{"compound": "MeCHO adsorbed on β-Si3N4(0001) with 6.0 F and 6.0 NH per nm²", "system": "coverage 0.67 per nm², intact", "method": "r2SCAN+rVV10", "net Bader charge of the adsorbate [e]": 0.03, "vacuum level shift ΔE_vac due to adsorption [eV]": -0.70}
{"compound": "Ru(CO)3 adsorbed on Ru(10-15)", "method": "rev-vdW-DF2", "net Bader charge of the adsorbate [e]": -0.73, "adsorbate-induced work function change, one adsorbate per 1.35 nm² [eV]": 0.47, "harmonic ν_max of the adsorbate [cm⁻¹]": 1968}
{"compound": "Mo(C6H6)2 adsorbed on Mo(110) precovered with 1.1 C6H6 per nm²", "system": "1.75 nm² cell", "method": "rev-vdW-DF2", "net Bader charge of the adsorbate [e]": -0.78, "ΔΦ (after minus before adsorption) [eV]": -0.39, "harmonic ν_max of the adsorbate [cm⁻¹]": 3092}
{"compound": "HfI4 on clean RuAl(110)", "system": "coverage 1.00 per nm², intact", "method": "r2SCAN+rVV10", "remark": "partly dissociated, with a bond stretched by over 18%", "net Bader charge of the adsorbate [e]": -0.34, "change in surface work function due to the adsorbate [eV]": -0.58}
{"compound": "CH2C(CH2)NH on Al-terminated θ-CuAl2(001)", "method": "rev-vdW-DF2", "remark": "the surface itself rearranges", "net Bader charge of the adsorbate [e]": -1.60, "adsorbate-induced work function change, one adsorbate per 1.46 nm² [eV]": -0.23, "harmonic ν_max of the adsorbate [cm⁻¹]": 3327}
{"compound": "TiI4/Si(100)-(2×1)-Cl (one Cl bonded to each dimer atom)", "system": "coverage 0.85 per nm², intact", "method": "r2SCAN+rVV10", "remark": "at best metastable, as a reacted form is lower in r2SCAN+rVV10", "net Bader charge of the adsorbate [e]": 0.03, "vacuum level shift ΔE_vac due to adsorption [eV]": 0.05}
{"compound": "tetrakis(dimethylamido)hafnium(IV) on the bare (0001) face of titanium", "system": "coverage 0.84 per nm², intact", "method": "r2SCAN+rVV10", "remark": "may include a change of the slab's magnetic state; the slab's magnetism is unchecked; the slab's magnetism is probably much exaggerated; at best metastable, as a reacted form is lower in r2SCAN+rVV10; some Bader basins are ill defined", "net Bader charge of the adsorbate [e]": -0.80}
{"compound": "CHNH/Rh(111) adsorption system", "method": "rev-vdW-DF2", "net Bader charge of the adsorbate [e]": -0.30, "adsorbate-induced work function change, one adsorbate per 1.01 nm² [eV]": -0.67, "harmonic ν_max of the adsorbate [cm⁻¹]": 3359}
{"compound": "SiH2Cl adsorbed on Si-terminated CoSi2(111) precovered with 4.0 (Cp) per nm²", "system": "1.49 nm² cell", "method": "rev-vdW-DF2", "remark": "the surface itself rearranges", "net Bader charge of the adsorbate [e]": -0.29, "ΔΦ (after minus before adsorption) [eV]": 0.15, "harmonic ν_max of the adsorbate [cm⁻¹]": 2258}
{"compound": "W(CH3NCH2)/W(110) adsorption system", "method": "rev-vdW-DF2", "net Bader charge of the adsorbate [e]": -0.69, "adsorbate-induced work function change, one adsorbate per 1.14 nm² [eV]": -0.91, "harmonic ν_max of the adsorbate [cm⁻¹]": 3005}
{"compound": "CO2 adsorbed on the α-quartz SiO2 (0001) surface (9.7 geminal silanols nm⁻²)", "system": "coverage 0.70 per nm², intact", "method": "r2SCAN+rVV10", "net Bader charge of the adsorbate [e]": -0.01, "vacuum level shift ΔE_vac due to adsorption [eV]": -0.01}
{"compound": "Ti(HN(CH3)2)Cp(NH) adsorbed on N/Ti-terminated TiN(100)", "method": "rev-vdW-DF2", "net Bader charge of the adsorbate [e]": 0.09, "adsorbate-induced work function change, one adsorbate per 1.34 nm² [eV]": -0.53, "harmonic ν_max of the adsorbate [cm⁻¹]": 3396}
{"compound": "Hf(OMe)4 adsorbed on bare θ-TaN(0001), ending in Ta", "system": "coverage 1.12 per nm², intact", "method": "r2SCAN+rVV10", "remark": "partly dissociated, with a bond stretched by over 18%; the surface is metastable, as it has a lower form", "net Bader charge of the adsorbate [e]": -0.85, "change in surface work function due to the adsorbate [eV]": -2.15}
{"compound": "WF6 on chlorinated m-HfO2(-111) with 2.3 on-top and 6.9 bridge-bonded Cl per nm²", "system": "coverage 0.76 per nm², intact", "method": "r2SCAN+rVV10", "net Bader charge of the adsorbate [e]": -0.02, "vacuum level shift ΔE_vac due to adsorption [eV]": -0.08}
{"compound": "MeOH adsorbed on a free sheet of graphene", "system": "coverage 0.77 per nm², intact", "method": "r2SCAN+rVV10", "net Bader charge of the adsorbate [e]": -0.01, "change in surface work function due to the adsorbate [eV]": 0.37}
{"compound": "CH3CCH2/Cu(111) adsorption system", "method": "rev-vdW-DF2", "net Bader charge of the adsorbate [e]": -0.34, "adsorbate-induced work function change, one adsorbate per 0.9 nm² [eV]": -0.55, "harmonic ν_max of the adsorbate [cm⁻¹]": 2998}
{"compound": "CO adsorbed on Si-terminated tetragonal MoSi2(112) precovered with 15.7 Si per nm²", "system": "1.65 nm² cell", "method": "rev-vdW-DF2", "remark": "the surface itself rearranges; the layer rearranges into a lower form than its reference; the search may have missed a lower arrangement of the layer; the layer is metastable", "net Bader charge of the adsorbate [e]": -0.46, "ΔΦ (after minus before adsorption) [eV]": -0.04, "harmonic ν_max of the adsorbate [cm⁻¹]": 1975}
{"compound": "Si-terminated C49-TiSi2(021) slab (cell edges a < c < b) with adsorbed SiBr2CH3", "method": "rev-vdW-DF2", "net Bader charge of the adsorbate [e]": -0.15, "adsorbate-induced work function change, one adsorbate per 1.36 nm² [eV]": -0.15, "harmonic ν_max of the adsorbate [cm⁻¹]": 3026}
{"compound": "Co(CH2CHCH2)(CO) on the mixed aluminum/cobalt-terminated CoAl (110) surface", "method": "rev-vdW-DF2", "net Bader charge of the adsorbate [e]": -1.71, "adsorbate-induced work function change, one adsorbate per 0.91 nm² [eV]": -0.35, "harmonic ν_max of the adsorbate [cm⁻¹]": 3058}
{"compound": "C2H4 adsorbed on bare α-Al2O3(0001)", "system": "coverage 0.73 per nm², intact", "method": "r2SCAN+rVV10", "net Bader charge of the adsorbate [e]": 0.02, "vacuum level shift ΔE_vac due to adsorption [eV]": -0.42}
{"compound": "atomic F adsorbed on bare WC(0001), ending in W", "system": "coverage 1.14 per nm²", "method": "r2SCAN+rVV10", "net Bader charge of the adsorbate [e]": -0.74, "change in surface work function due to the adsorbate [eV]": -0.18, "size of the Hirshfeld-partitioned spin moment on the adsorbed species [Bohr magnetons]": 0.00}
{"compound": "surface-bound NbBr on silicon-terminated NbSi2(10-12)", "method": "rev-vdW-DF2", "net Bader charge of the adsorbate [e]": 0.49, "adsorbate-induced work function change, one adsorbate per 1.53 nm² [eV]": 0.16, "harmonic ν_max of the adsorbate [cm⁻¹]": 296}
{"compound": "SF6 on an unpassivated rutile TiO2(110) surface", "system": "coverage 0.87 per nm², intact", "method": "r2SCAN+rVV10", "net Bader charge of the adsorbate [e]": -0.01, "vacuum level shift ΔE_vac due to adsorption [eV]": -0.41}
{"compound": "SiCl adsorbed on Co(0001)", "method": "rev-vdW-DF2", "remark": "some starts fell apart, so it may be short-lived", "net Bader charge of the adsorbate [e]": 0.29, "adsorbate-induced work function change, one adsorbate per 0.85 nm² [eV]": 0.03, "harmonic ν_max of the adsorbate [cm⁻¹]": 592}
{"compound": "AlCl3F on the mixed aluminum/rhodium-terminated RhAl (110) surface", "method": "rev-vdW-DF2", "remark": "some starts fell apart, so it may be short-lived", "net Bader charge of the adsorbate [e]": -0.76, "adsorbate-induced work function change, one adsorbate per 1.01 nm² [eV]": 0.37, "harmonic ν_max of the adsorbate [cm⁻¹]": 623}
{"compound": "CH2C adsorbed on Pt(111)", "method": "rev-vdW-DF2", "net Bader charge of the adsorbate [e]": -0.12, "adsorbate-induced work function change, one adsorbate per 1.29 nm² [eV]": -0.38, "harmonic ν_max of the adsorbate [cm⁻¹]": 3097}
{"compound": "C2H5 adsorbed on Al/Ni-terminated NiAl(110) precovered with 4.3 CN per nm²", "system": "0.94 nm² cell", "method": "rev-vdW-DF2", "remark": "the search may have missed a lower arrangement of the layer", "net Bader charge of the adsorbate [e]": -0.59, "ΔΦ (after minus before adsorption) [eV]": 0.05, "harmonic ν_max of the adsorbate [cm⁻¹]": 3002}
{"compound": "MoO2(HCl)(NH2)(ads) on β-Mo2N(001) (Mo/N-term.)", "method": "rev-vdW-DF2", "remark": "a bond is so stretched that an adsorbate may be little more than its pieces; some starts fell apart, so it may be short-lived", "net Bader charge of the adsorbate [e]": -1.03, "adsorbate-induced work function change, one adsorbate per 1.08 nm² [eV]": 0.09, "harmonic ν_max of the adsorbate [cm⁻¹]": 3429}
{"compound": "ZrCp(NMe2)3 adsorbed on amorphous InGaZnO4 with 6.9 OH per nm²", "system": "coverage 0.86 per nm², intact", "method": "r2SCAN+rVV10", "remark": "one small patch, and a learned potential made the glass; the surface is metastable, as it has a lower form; at best metastable, as a reacted form is lower in r2SCAN+rVV10", "net Bader charge of the adsorbate [e]": 0.21, "vacuum level shift ΔE_vac due to adsorption [eV]": -0.87}
{"compound": "surface-bound TaI on silicon-terminated TaSi2(10-12)", "method": "rev-vdW-DF2", "net Bader charge of the adsorbate [e]": 0.52, "adsorbate-induced work function change, one adsorbate per 1.53 nm² [eV]": 0.04, "harmonic ν_max of the adsorbate [cm⁻¹]": 213}
{"compound": "SiCl(CH3)2/Ir(111) adsorption system", "method": "rev-vdW-DF2", "net Bader charge of the adsorbate [e]": 0.53, "adsorbate-induced work function change, one adsorbate per 1.03 nm² [eV]": -0.71, "harmonic ν_max of the adsorbate [cm⁻¹]": 3018}
{"compound": "NO on clean InP(110)", "system": "coverage 0.68 per nm², intact", "method": "r2SCAN+rVV10", "remark": "a bond of the surface opens", "net Bader charge of the adsorbate [e]": -1.74, "vacuum level shift ΔE_vac due to adsorption [eV]": 0.09, "size of the Hirshfeld-partitioned spin moment on the adsorbed species [Bohr magnetons]": 0.45}